Computed values

Compound, System, Theory, Remark, "ΔE_rxn per molecule (vs uncoated surface + gas, negative if favourable) [eV]", Bare-surface work function Φ0 [eV]
bare Cu(100) substrate, "ordered monolayer of the amine C8H19N (R-NH2 → RNH2*, R = octyl), grafting density 3.94 molecules/nm², 1 per simulation cell", BEEF-vdW on rev-vdW-DF2 geometries, not checked against measurements, -0.83, 4.73